Simulation summary

Within one-shot HSE06 on r2SCAN+rVV10 orbitals and geometries, a Pca2_1 ZrO₂ (101) slab in vacuum (8 cation layers) (polar axis c, with 3 NH3 taken up on each face per 37 Å² cell) (remark: not checked against measurements; includes the effect of the field from its faces' net charge; it may have no barrier to the lower form; only metastable) is found to have an excess energy per surface area (mean of both faces, relative to the crystal and free NH3 at 0 K) of 0.684 J/m², an energy relative to the bulk monoclinic (P21/c) phase and free NH3 at 0 K of 260.4 meV per cation and an energy change from the bare film (per NH3 taken up, negative if favorable) of -0.845 eV.

An O atom (bonded to 4 Ga; to 3 Ga without the defect; 2.76 Å from the defect) at an O vacancy (charge +2; the missing O was bonded to 3 Ga; nearest metals Ga at 1.7 Å, Ga at 2.0 Å, Ga at 2.0 Å, Ga at 3.0 Å and Ga at 3.5 Å) in a-Ga₂O₃ was studied in HSE06 on r2SCAN geometries (remark: such values missed their lab check; a learned potential made the glass; includes a lasting rearrangement of the glass), where its quadrupole coupling C_Q of ¹⁷O equals -3.65 MHz.

the aqueous cleavage of the Si-O bond of Si(OSiH3)2(SiH3)-OSiH3 (a cluster model of silicon's native oxide) by HF (3 further explicit waters, etchant at 1 mol/L, associative path) was studied in r2SCAN-D4/SMD//B3LYP-D4 (remark: this method missed its lab check; the change with temperature is unreliable), where its log10 of the Eyring rate per bond in s⁻¹ (80 °C, 1 mol/L of etchant) equals 3.7.

near-interface oxygen vacancy in a-HfO₂/a-Al₂O₃ (1.9 Å into the amorphous HfO2 from interface 1, total charge 0, reaction: the O vacancy + H2 → 2 H on its cations) was studied in RPBE + transition-state theory with a kT/h prefactor (remark: one path at one site in one model; not checked against measurements), where its log10 of the zero-point-corrected reverse rate per second (at 125 °C) equals -2.2 and its log10 of the zero-point-corrected reverse rate per second (at 400 °C) equals 4.2.

decomposition of adsorbed Ru(CO)₃ to adsorbed Ru(CO)₂ and adsorbed CO on the Ru(101̄1) surface was studied in harmonic transition-state theory on r2SCAN+rVV10//rev-vdW-DF2 (remark: the same calculation in rev-vdW-DF2 missed its lab check on barriers; the barrier may be too low, as DFT didn't follow the whole path; an earlier saddle may be higher), where its log10 of the backward rate constant in s⁻¹ (300 °C, per site at unit coverages) equals 5.9.

An O atom (bonded to 3 In and 1 Zn; 2.63 Å from the defect) at an O vacancy holding one H (charge +1; as H on metal; the missing O was bonded to 3 In and 1 Zn; nearest metals Zn at 1.8 Å, In at 2.2 Å, In at 2.3 Å, In at 2.5 Å and Zn at 3.0 Å) in a-InGaZnO₄ was studied in r²SCAN (remark: not checked against measurements; a learned potential made the glass; without the cell's charged background, about 0.2 eV higher per unit of positive charge; with the core hole its sign may differ), where its initial-state O 1s binding-energy shift (relative to its element's mean in the defect-free film) equals 0.47 eV and its initial-state O 1s binding-energy shift (relative to the same atom without the defect) equals 0.38 eV.

the third transition state in the aqueous cleavage of the Si-O bond of SiF3-OPO(OH)2 (a cluster model of phosphosilicate glass) by F⁻ (3 further explicit waters, etchant at 1 mol/L, associative path; at this point: Si-F forms and H transfer) was studied in B3LYP-D4/C-PCM, where its Si-O distance (bond to the leaving group) equals 1.761 Å, its magnitude of the imaginary frequency equals 148 cm-1, its Si-F distance (forming bond) equals 2.295 Å and its angle between the forming bond and the bond to the leaving group equals 86 degrees.

Within GGA-PBEsol, Si (silicon) [Fd3̄m, cubic] (in tension along [100], other stresses relaxed) is found to have a true tensile stress (at 27.5% tensile strain) of 24.7 GPa.